DFT results

When an isolated Mo⁰–Te⁰ atom pair (lowest electronic state found, the interaction energy over the bare nuclei's repulsion) is calculated with scalar-relativistic r2SCAN (remark: not checked against measurements), the screening function χ at an internuclear separation of 2.4 Å is -0.000187.

When an isolated Co⁰–Ta⁰ atom pair (lowest electronic state found, the interaction energy over the bare nuclei's repulsion) is calculated with scalar-relativistic r2SCAN (remark: not checked against measurements), the screening function χ at an internuclear separation of 0.7 Å is 0.0170, the screening function χ at an internuclear separation of 0.8 Å is 0.0107 and the screening function χ at an internuclear separation of 0.9 Å is 0.00680.

We ran scalar-relativistic r2SCAN on an isolated H⁰–Ir⁰ atom pair (lowest electronic state found, the interaction energy over the bare nuclei's repulsion) (remark: not checked against measurements; lacks spin-orbit coupling, which matters here) and found that its screening function χ at an internuclear separation of 0.45 Å is 0.0731, its screening function χ at an internuclear separation of 0.5 Å is 0.0592, its screening function χ at an internuclear separation of 0.6 Å is 0.0386, its screening function χ at an internuclear separation of 0.7 Å is 0.0250, its screening function χ at an internuclear separation of 0.8 Å is 0.0156 and its screening function χ at an internuclear separation of 0.9 Å is 0.00908.

We ran scalar-relativistic r2SCAN on an isolated pair of neutral Li and B atoms (lowest electronic state found, the interaction energy over the bare nuclei's repulsion) (remark: not checked against measurements) and found that its screening function χ at an internuclear separation of 0.6 Å is 0.0981, its screening function χ at an internuclear separation of 0.7 Å is 0.0738, its screening function χ at an internuclear separation of 0.8 Å is 0.0578, its screening function χ at an internuclear separation of 0.9 Å is 0.0460, its screening function χ at an internuclear separation of 1 Å is 0.0360 and its screening function χ at an internuclear separation of 1.1 Å is 0.0270.

When an isolated F⁰–Ru⁰ atom pair (lowest electronic state found, the interaction energy over the bare nuclei's repulsion) is calculated with scalar-relativistic r2SCAN (remark: not checked against measurements), the screening function χ at an internuclear separation of 0.2 Å is 0.263, the screening function χ at an internuclear separation of 0.25 Å is 0.205, the screening function χ at an internuclear separation of 0.3 Å is 0.160, the screening function χ at an internuclear separation of 0.35 Å is 0.127, the screening function χ at an internuclear separation of 0.4 Å is 0.103 and the screening function χ at an internuclear separation of 0.45 Å is 0.0845.

When an isolated Ne⁰–Bi⁰ atom pair (lowest electronic state found, the interaction energy over the bare nuclei's repulsion) is calculated with scalar-relativistic r2SCAN (remark: not checked against measurements; lacks spin-orbit coupling, which matters here), the screening function χ at an internuclear separation of 0.9 Å is 0.0131, the screening function χ at an internuclear separation of 1 Å is 0.00936, the screening function χ at an internuclear separation of 1.1 Å is 0.00659, the screening function χ at an internuclear separation of 1.2 Å is 0.00462, the screening function χ at an internuclear separation of 1.3 Å is 0.00326 and the screening function χ at an internuclear separation of 1.4 Å is 0.00232.

When an isolated pair of neutral O and Cd atoms (lowest electronic state found, the interaction energy over the bare nuclei's repulsion) is calculated with scalar-relativistic r2SCAN (remark: not checked against measurements), the screening function χ at an internuclear separation of 1.1 Å is 0.00660, the screening function χ at an internuclear separation of 1.2 Å is 0.00425, the screening function χ at an internuclear separation of 1.3 Å is 0.00258, the screening function χ at an internuclear separation of 1.4 Å is 0.00143, the screening function χ at an internuclear separation of 1.5 Å is 0.000647 and the screening function χ at an internuclear separation of 1.6 Å is 0.000145.

We ran scalar-relativistic r2SCAN on an isolated C⁰–Rb⁰ atom pair (lowest electronic state found, the interaction energy over the bare nuclei's repulsion) (remark: not checked against measurements) and found that its screening function χ at an internuclear separation of 0.125 Å is 0.408, its screening function χ at an internuclear separation of 0.15 Å is 0.353, its screening function χ at an internuclear separation of 0.2 Å is 0.272, its screening function χ at an internuclear separation of 0.25 Å is 0.219, its screening function χ at an internuclear separation of 0.3 Å is 0.180 and its screening function χ at an internuclear separation of 0.35 Å is 0.145.

We ran scalar-relativistic r2SCAN on an isolated Ne⁰–Ni⁰ atom pair (lowest electronic state found, the interaction energy over the bare nuclei's repulsion) (remark: not checked against measurements) and found that its screening function χ at an internuclear separation of 1 Å is 0.0100, its screening function χ at an internuclear separation of 1.1 Å is 0.00657, its screening function χ at an internuclear separation of 1.2 Å is 0.00425, its screening function χ at an internuclear separation of 1.3 Å is 0.00275, its screening function χ at an internuclear separation of 1.4 Å is 0.00182 and its screening function χ at an internuclear separation of 1.5 Å is 0.00123.

We ran scalar-relativistic r2SCAN on an isolated Mn⁰–Ge⁰ atom pair (lowest electronic state found, the interaction energy over the bare nuclei's repulsion) (remark: not checked against measurements) and found that its screening function χ at an internuclear separation of 2 Å is -0.000266 and its screening function χ at an internuclear separation of 2.2 Å is -0.000421.

When an isolated Ar⁰–Rh⁰ atom pair (lowest electronic state found, the interaction energy over the bare nuclei's repulsion) is calculated with scalar-relativistic r2SCAN (remark: not checked against measurements), the screening function χ at an internuclear separation of 1.2 Å is 0.00477, the screening function χ at an internuclear separation of 1.3 Å is 0.00338, the screening function χ at an internuclear separation of 1.4 Å is 0.00238, the screening function χ at an internuclear separation of 1.5 Å is 0.00167, the screening function χ at an internuclear separation of 1.6 Å is 0.00115 and the screening function χ at an internuclear separation of 1.8 Å is 0.000495.

When an isolated Zn⁰–Y⁰ atom pair (lowest electronic state found, the interaction energy over the bare nuclei's repulsion) is calculated with scalar-relativistic r2SCAN (remark: not checked against measurements), the screening function χ at an internuclear separation of 0.25 Å is 0.175, the screening function χ at an internuclear separation of 0.3 Å is 0.135, the screening function χ at an internuclear separation of 0.35 Å is 0.106, the screening function χ at an internuclear separation of 0.4 Å is 0.0844, the screening function χ at an internuclear separation of 0.45 Å is 0.0676 and the screening function χ at an internuclear separation of 0.5 Å is 0.0550.

We ran scalar-relativistic r2SCAN on an isolated Y⁰–Nb⁰ atom pair (lowest electronic state found, the interaction energy over the bare nuclei's repulsion) (remark: not checked against measurements) and found that its screening function χ at an internuclear separation of 1.4 Å is 0.00188, its screening function χ at an internuclear separation of 1.5 Å is 0.00120, its screening function χ at an internuclear separation of 1.6 Å is 0.000715, its screening function χ at an internuclear separation of 1.8 Å is 0.000159, its screening function χ at an internuclear separation of 2 Å is -6.58e-05 and its screening function χ at an internuclear separation of 2.2 Å is -0.000167.

We ran scalar-relativistic r2SCAN on an isolated Cu⁰–Pd⁰ atom pair (lowest electronic state found, the interaction energy over the bare nuclei's repulsion) (remark: not checked against measurements) and found that its screening function χ at an internuclear separation of 2.2 Å is -0.000220.

When an isolated B⁰–Rb⁰ atom pair (lowest electronic state found, the interaction energy over the bare nuclei's repulsion) is calculated with scalar-relativistic r2SCAN (remark: not checked against measurements), the screening function χ at an internuclear separation of 0.9 Å is 0.0236, the screening function χ at an internuclear separation of 1 Å is 0.0169, the screening function χ at an internuclear separation of 1.1 Å is 0.0121, the screening function χ at an internuclear separation of 1.2 Å is 0.00866, the screening function χ at an internuclear separation of 1.3 Å is 0.00625 and the screening function χ at an internuclear separation of 1.4 Å is 0.00456.

We ran scalar-relativistic r2SCAN on an isolated Be⁰–O⁰ atom pair (lowest electronic state found, the interaction energy over the bare nuclei's repulsion) (remark: not checked against measurements) and found that its screening function χ at an internuclear separation of 1.2 Å is -0.0115.

When an isolated Ge⁰–W⁰ atom pair (lowest electronic state found, the interaction energy over the bare nuclei's repulsion) is calculated with scalar-relativistic r2SCAN (remark: not checked against measurements), the screening function χ at an internuclear separation of 0.35 Å is 0.0841, the screening function χ at an internuclear separation of 0.4 Å is 0.0651, the screening function χ at an internuclear separation of 0.45 Å is 0.0514, the screening function χ at an internuclear separation of 0.5 Å is 0.0411, the screening function χ at an internuclear separation of 0.6 Å is 0.0260 and the screening function χ at an internuclear separation of 0.7 Å is 0.0166.

When an isolated Ni⁰–I⁰ atom pair (lowest electronic state found, the interaction energy over the bare nuclei's repulsion) is calculated with scalar-relativistic r2SCAN (remark: not checked against measurements), the screening function χ at an internuclear separation of 2.2 Å is -0.000303.

When an isolated Sc⁰–Bi⁰ atom pair (lowest electronic state found, the interaction energy over the bare nuclei's repulsion) is calculated with scalar-relativistic r2SCAN (remark: not checked against measurements), the screening function χ at an internuclear separation of 0.3 Å is 0.118, the screening function χ at an internuclear separation of 0.35 Å is 0.0921, the screening function χ at an internuclear separation of 0.4 Å is 0.0724, the screening function χ at an internuclear separation of 0.45 Å is 0.0578, the screening function χ at an internuclear separation of 0.5 Å is 0.0470 and the screening function χ at an internuclear separation of 0.6 Å is 0.0318.

We ran scalar-relativistic r2SCAN on the Bi + Bi system (two neutral atoms in free space) (lowest electronic state found, the interaction energy over the bare nuclei's repulsion) (remark: not checked against measurements; lacks spin-orbit coupling, which matters here) and found that its screening function χ at an internuclear separation of 1.2 Å is 0.00235, its screening function χ at an internuclear separation of 1.3 Å is 0.00167, its screening function χ at an internuclear separation of 1.4 Å is 0.00119, its screening function χ at an internuclear separation of 1.5 Å is 0.000842, its screening function χ at an internuclear separation of 1.6 Å is 0.000593 and its screening function χ at an internuclear separation of 1.8 Å is 0.000276.

We ran scalar-relativistic r2SCAN on an isolated pair of neutral Li and N atoms (lowest electronic state found, the interaction energy over the bare nuclei's repulsion) (remark: not checked against measurements) and found that its screening function χ at an internuclear separation of 0.05 Å is 0.744, its screening function χ at an internuclear separation of 0.07 Å is 0.672, its screening function χ at an internuclear separation of 0.1 Å is 0.586, its screening function χ at an internuclear separation of 0.125 Å is 0.526, its screening function χ at an internuclear separation of 0.15 Å is 0.474 and its screening function χ at an internuclear separation of 0.2 Å is 0.381.

We ran scalar-relativistic r2SCAN on an isolated Mg⁰–V⁰ atom pair (lowest electronic state found, the interaction energy over the bare nuclei's repulsion) (remark: not checked against measurements; r2SCAN's free V atom has a configuration that isn't the lowest in CCSD(T)) and found that its screening function χ at an internuclear separation of 1.4 Å is 0.00450, its screening function χ at an internuclear separation of 1.5 Å is 0.00334, its screening function χ at an internuclear separation of 1.6 Å is 0.00249, its screening function χ at an internuclear separation of 1.8 Å is 0.00136, its screening function χ at an internuclear separation of 2 Å is 0.000697 and its screening function χ at an internuclear separation of 2.2 Å is 0.000205.

We ran scalar-relativistic r2SCAN on an isolated Co⁰–Cu⁰ atom pair (lowest electronic state found, the interaction energy over the bare nuclei's repulsion) (remark: not checked against measurements) and found that its screening function χ at an internuclear separation of 0.6 Å is 0.0336, its screening function χ at an internuclear separation of 0.7 Å is 0.0223 and its screening function χ at an internuclear separation of 0.8 Å is 0.0154.

When an isolated Al⁰–Ca⁰ atom pair (lowest electronic state found, the interaction energy over the bare nuclei's repulsion) is calculated with scalar-relativistic r2SCAN (remark: not checked against measurements), the screening function χ at an internuclear separation of 1.6 Å is 0.00361, the screening function χ at an internuclear separation of 1.8 Å is 0.00212, the screening function χ at an internuclear separation of 2 Å is 0.00105, the screening function χ at an internuclear separation of 2.2 Å is 0.000290, the screening function χ at an internuclear separation of 2.4 Å is -0.000204 and the screening function χ at an internuclear separation of 2.6 Å is -0.000468.

We ran scalar-relativistic r2SCAN on an isolated pair of neutral O and Ba atoms (lowest electronic state found, the interaction energy over the bare nuclei's repulsion) (remark: not checked against measurements) and found that its screening function χ at an internuclear separation of 0.5 Å is 0.0673, its screening function χ at an internuclear separation of 0.6 Å is 0.0461, its screening function χ at an internuclear separation of 0.7 Å is 0.0329, its screening function χ at an internuclear separation of 0.8 Å is 0.0233, its screening function χ at an internuclear separation of 0.9 Å is 0.0157 and its screening function χ at an internuclear separation of 1 Å is 0.0101.

We ran scalar-relativistic r2SCAN on an isolated Te⁰–Pb⁰ atom pair (lowest electronic state found, the interaction energy over the bare nuclei's repulsion) (remark: not checked against measurements) and found that its screening function χ at an internuclear separation of 0.4 Å is 0.0593, its screening function χ at an internuclear separation of 0.45 Å is 0.0469, its screening function χ at an internuclear separation of 0.5 Å is 0.0380, its screening function χ at an internuclear separation of 0.6 Å is 0.0257, its screening function χ at an internuclear separation of 0.7 Å is 0.0175 and its screening function χ at an internuclear separation of 0.8 Å is 0.0122.

When an isolated Co⁰–Sr⁰ atom pair (lowest electronic state found, the interaction energy over the bare nuclei's repulsion) is calculated with scalar-relativistic r2SCAN (remark: not checked against measurements), the screening function χ at an internuclear separation of 0.6 Å is 0.0378, the screening function χ at an internuclear separation of 0.7 Å is 0.0253 and the screening function χ at an internuclear separation of 0.8 Å is 0.0161.

We ran scalar-relativistic r2SCAN on an isolated N⁰–Tl⁰ atom pair (lowest electronic state found, the interaction energy over the bare nuclei's repulsion) (remark: not checked against measurements) and found that its screening function χ at an internuclear separation of 0.2 Å is 0.218, its screening function χ at an internuclear separation of 0.25 Å is 0.170, its screening function χ at an internuclear separation of 0.3 Å is 0.133, its screening function χ at an internuclear separation of 0.35 Å is 0.104, its screening function χ at an internuclear separation of 0.4 Å is 0.0834 and its screening function χ at an internuclear separation of 0.45 Å is 0.0676.

We ran scalar-relativistic r2SCAN on an isolated Na⁰–Ba⁰ atom pair (lowest electronic state found, the interaction energy over the bare nuclei's repulsion) (remark: not checked against measurements) and found that its screening function χ at an internuclear separation of 0.5 Å is 0.0649, its screening function χ at an internuclear separation of 0.6 Å is 0.0462, its screening function χ at an internuclear separation of 0.7 Å is 0.0331, its screening function χ at an internuclear separation of 0.8 Å is 0.0233, its screening function χ at an internuclear separation of 0.9 Å is 0.0166 and its screening function χ at an internuclear separation of 1 Å is 0.0122.

When an isolated Mg⁰–Hg⁰ atom pair (lowest electronic state found, the interaction energy over the bare nuclei's repulsion) is calculated with scalar-relativistic r2SCAN (remark: not checked against measurements), the screening function χ at an internuclear separation of 0.6 Å is 0.0347, the screening function χ at an internuclear separation of 0.7 Å is 0.0241, the screening function χ at an internuclear separation of 0.8 Å is 0.0173, the screening function χ at an internuclear separation of 0.9 Å is 0.0125, the screening function χ at an internuclear separation of 1 Å is 0.00902 and the screening function χ at an internuclear separation of 1.1 Å is 0.00650.

When an isolated Mn⁰–Zn⁰ atom pair (lowest electronic state found, the interaction energy over the bare nuclei's repulsion) is calculated with scalar-relativistic r2SCAN (remark: not checked against measurements), the screening function χ at an internuclear separation of 0.25 Å is 0.186, the screening function χ at an internuclear separation of 0.3 Å is 0.144, the screening function χ at an internuclear separation of 0.35 Å is 0.115, the screening function χ at an internuclear separation of 0.4 Å is 0.0924, the screening function χ at an internuclear separation of 0.45 Å is 0.0715 and the screening function χ at an internuclear separation of 0.5 Å is 0.0557.

When an isolated Cr⁰–W⁰ atom pair (lowest electronic state found, the interaction energy over the bare nuclei's repulsion) is calculated with scalar-relativistic r2SCAN (remark: not checked against measurements; lacks spin-orbit coupling, which matters here), the screening function χ at an internuclear separation of 1.6 Å is 5.58e-05, the screening function χ at an internuclear separation of 1.8 Å is -9.35e-05 and the screening function χ at an internuclear separation of 2 Å is -0.000139.